DFT results

2H-AgInO2 was studied in PBEsol, where its unit cell dimension a equals 3.285 angstrom, its unit cell dimension c equals 12.54 angstrom, its calculated density equals 7.214 g/cm3, its mean NN distance equals 2.090 angstrom and its In–neighbour distance averaged over the 6 closest atoms equals 2.181 angstrom.
the C2CrMo3N2(11-20) surface (space group P-3m1) (4.2 Å thin film) was studied in LDA, where its density of states within about 0.2 eV of the Fermi energy equals 0.749 states/eV per atom, its spin polarization near EF equals 3.29 % and its maximum atom-resolved spin moment equals 0.552 Bohr magnetons.
Within revTPSS, NiPt3Si4 (space group Cm) is found to have a density of states within about 0.4 eV of the Fermi energy of 0.248 states/eV per atom.
A free-standing 2D crystal of BiIn2SbTe6 (space group Cm) (thickness 1 layer) was studied in HSE06 (remark: doubtful: the step to a band edge, which was taken from another method's bands, may not hold here), where its VBM depth below vacuum equals 5.4 eV.
CsCl-type MoTa was studied in optB88-vdW, where its calculated Eg equals 0.0 eV.
Within PBE, HfNbO8SrTa (space group Cm) (remark: doubtful: it includes the strain energy of another functional's geometry) is found to have an E_form of -3.0 eV atom⁻¹.
Within LDA, a thin film exposing the (001) face of CTa (about 9 Å thick, with titanium in place of the outermost tantalum) is found to have a density of states within about 0.2 eV of the Fermi energy of 0.271 states/eV per atom.
Within PBE+D3(BJ), the ordered Mg0.5Zn0.5O(11-20) surface (space group P3m1) (6.6 Å thin film) is found to have a VBM depth below vacuum of 5.8 eV.
Within r2SCAN, a free-standing 2D crystal of ordered InSe0.5S0.5 (space group P-3m1) (thickness 1 layer) (remark: doubtful) is found to have a CBM depth below vacuum of 4.2 eV.
Within PBEsol+D3(BJ), Zn4TeSeS2 (space group P-42m) is found to have an atomic volume of 22 Å³/atom.
CuK4NaSb2 (space group R-3m) was studied in SevenNet-0 (machine-learned potential) (remark: doubtful: the cell and its end members may not have kept one structure), where its K5CuSb2–Na5CuSb2 mixing energy (R-3m endmembers as reference) equals 31.13 meV/atom.
the C3Hf2Ta(010) surface (space group Immm) (9.1 Å thin film) was studied in LDA (remark: doubtful: it includes the strain energy of another functional's geometry), where its γ_surf equals 2.0 J m⁻².